Calculated properties

- otherwise adsorbate-free Si(001)-2×1 at −1.5% in-plane strain, reaction SiH2* → SiH* + H* (decomposition of an adsorbed fragment; the group's H moves to a surface Si atom that is bonded to its site) bridging neighbouring atoms of two dimers in one row (Si and Si), 2.29 nm² simulation cell: transition-state theory on RPBE//r2SCAN+rVV10 (remark: r2SCAN+rVV10 missed its lab check on barriers; a spin crossing wasn't calculated; a state with two lone dangling bonds may have a lower, spin-polarized form) log10 of the rate constant of crossing the barrier in s⁻¹ (400 °C) 7.4, log10 of the rate constant of crossing the barrier in s⁻¹ (600 °C) 8.7, log10 of the rate constant of crossing the barrier in s⁻¹ (800 °C) 9.6, log10 of the rate constant of crossing the barrier in s⁻¹ (1000 °C) 10.1
- amorphous SiO2 with a methylated surface, used as a model of SiOCH, having 2.8 Si-CH3 and 1.4 OH per square nanometer, reaction O-H* + Ru(chd)(CO)3 → O-Ru(CO)3(chd·H)* (Ru(chd)(CO)3 = tricarbonyl(1,3-cyclohexadiene)ruthenium) at a full inhibitor layer of butylphosphonic acid (bound by BuPO3H2 + OH* → PC4H10O3* + H2O; 0.7 per nm²), surface cell area 1.45 nm², p = 10 Pa: transition-state theory on optB88-vdW//r2SCAN+rVV10 (remark: not checked against measurements; a higher saddle may lie on the way; an unconfirmed saddle; one patch of a glass that a learned potential made; the slab may have a lower form; with estimated vibrations) log10 of the rate constant of the reaction from the adsorbed state in s⁻¹ (250 °C) -18.3